First-principles data

We ran r2SCAN meta-GGA on the (100) surface of PdGa6 [Cmcm] and found that its surface energy per unit area is 0.66 J/m^2.
When rock-salt ZrN is calculated with r2SCAN+rVV10, the crystallographic density Dx is 7.29 g/cc, the formation energy ΔEcp relative to the most competing phases is 16 meV/atom, the cohesive energy is 7.41 eV atom⁻¹ and the DOS(EF) is 0.32 per eV per atom. Experiment gives ZrN (Fm-3m) a density of 7.09 g/cm³ (fcc) and a cohesive energy of 7.25 eV per atom (NaCl type).
We ran r2SCAN meta-GGA on Cr7ReN16 [P-6m2] and found that its shear modulus G is 228 GPa and its elastic modulus (E) is 546 GPa.
When a neutral vacancy on the Mg sublattice (V(Mg)) in Mg2HgTe3 [I-4m2] is calculated with r2SCAN meta-GGA, the vacancy-induced Δμ_tot is 0.00 μ_B.